* amorphous SiO2 with 4.1 OH per nm², reaction O-H* + Ru(dmbd)(CO)3 → O-Ru(CO)3(dmbd·H)* (Ru(dmbd)(CO)3 = tricarbonyl(2,3-dimethylbutadiene)ruthenium) at a full inhibitor layer of trimethoxy(propyl)silane (bound by Si(nPr)(OMe)3 + H* → SiC5H13O2* + CH4O; 2.8 per nm²), 1.45 nm² cell, gas at 10 Pa: transition-state theory on rev-vdW-DF2//r2SCAN+rVV10 (remark: not checked against measurements; from a constrained structure, not a true saddle; one patch of a glass that a learned potential made; the final products' energy is unknown; the slab has a lower form; with estimated vibrations) log10(r_net / s⁻¹) per site at 150 °C, competing reactions neglected -65.3, log10(r_net / s⁻¹) per site at 250 °C, competing reactions neglected -53.5, log10(r_net / s⁻¹) per site at 350 °C, competing reactions neglected -45.5
* bare Ru(0001), reaction Hf(MeCp)2Me(OMe) → C14H19HfO* + H* (by C-H scission; Hf(MeCp)2Me(OMe) = methoxo(methyl)bis(methylcyclopentadienyl)hafnium) at a full inhibitor layer of trimethoxy(propyl)silane (bound by Si(nPr)(OMe)3 → SiC6H15O3* + ½ H2; 1.9 per nm²), less one molecule per cell,, 1.57 nm² cell, gas at 10 Pa: transition-state theory on r2SCAN+rVV10 (remark: not checked against measurements; an unconfirmed saddle; assumes that the H is carried off; other bonds change too; with estimated vibrations) log10(r_net / s⁻¹) per site at 150 °C, competing reactions neglected 3.9, log10(r_net / s⁻¹) per site at 250 °C, competing reactions neglected 4.1, log10(r_net / s⁻¹) per site at 350 °C, competing reactions neglected 4.0